{"compound": "Pt2AuZn4", "space_group": "Cmmm, #65", "method": "DFT-r2SCAN", "interband ε_2 at 0.5 eV": 52, "interband ε_2 at 0.75 eV": 38, "interband ε_2 at 1 eV": 31, "interband ε_2 at 1.25 eV": 26, "interband ε_2 at 1.5 eV": 18, "interband ε_2 at 2 eV": 13}
{"compound": "WPd6Zn", "space_group": "P4/mmm, #123", "method": "DFT-r2SCAN", "interband ε_2 at 0.5 eV": 32, "interband ε_2 at 0.75 eV": 51, "interband ε_2 at 1 eV": 68, "interband ε_2 at 1.25 eV": 51, "interband ε_2 at 1.5 eV": 37, "interband ε_2 at 2 eV": 40}
{"compound": "Mo2PtC", "space_group": "P-3m1, #164", "method": "DFT-r2SCAN", "interband ε_2 at 3 eV": 20, "interband ε_2 at 5 eV": 12}
{"compound": "Au3Sn2", "space_group": "Fdd2, #43", "method": "DFT-r2SCAN", "interband ε_2 at 3 eV": 9.4, "interband ε_2 at 5 eV": 4.7}
{"compound": "Y6Ni2Rh", "space_group": "Immm, #71", "method": "DFT-r2SCAN", "interband ε_2 at 0.5 eV": 72, "interband ε_2 at 0.75 eV": 41, "interband ε_2 at 1 eV": 25, "interband ε_2 at 1.25 eV": 26, "interband ε_2 at 1.5 eV": 27, "interband ε_2 at 2 eV": 21}
{"compound": "BaCaPt2Zn2", "space_group": "P-3m1", "method": "DFT-r2SCAN", "interband ε_2 at 0.5 eV": 37, "interband ε_2 at 0.75 eV": 34, "interband ε_2 at 1 eV": 22, "interband ε_2 at 1.25 eV": 13, "interband ε_2 at 1.5 eV": 16, "interband ε_2 at 2 eV": 18}
{"compound": "ZrCu2P2", "space_group": "P-3m1, #164", "method": "DFT-r2SCAN", "interband ε_2 at 0.5 eV": 22, "interband ε_2 at 0.75 eV": 23, "interband ε_2 at 1 eV": 25, "interband ε_2 at 1.25 eV": 21, "interband ε_2 at 1.5 eV": 17, "interband ε_2 at 2 eV": 15}
{"compound": "Y2Cu3AgAl4", "space_group": "P-4m2, #115", "method": "DFT-r2SCAN", "interband ε_2 at 3 eV": 9.8, "interband ε_2 at 5 eV": 8.1}